Task: estimate the HSE06 hybrid DFT result for Na₃Ba₂SrAsSb₂ (Amm2, no. 38).
Answer: V/N 33 Å^3/atom

Task: estimate the mBJ result for N substituting for O (site 7 of 8) in Hf2ZrTiO8 (Pm) (6.25% N).
Answer: total magnetic moment per cell 1 μ_B and largest atomic spin magnetic moment 0.565 μ_B

Q: What does HSE06+D3(BJ) give for a neutral Se vacancy (site 2 of 5) in Nb2Se9 (C2/c) (44-atom cell)?
A: The computed largest spacing between adjacent energy levels near the Fermi level is 0.806 eV and the computed energy gap between occupied and unoccupied states is 0.806 eV.

Task: estimate the HSE06 hybrid DFT result for a (1 1 0) slab of Nb₂Mo₂CN₃ (P2/m, no. 10) (7.6 Å thick film).
Answer: electron work function 3.6 eV